Calculated properties

PbGeCO6 (P2) (at 2.5 GPa) was studied in PBE, where its longest distance from C to its first shell of neighbours equals 1.398 Å and its change in volume equals -4.100 %.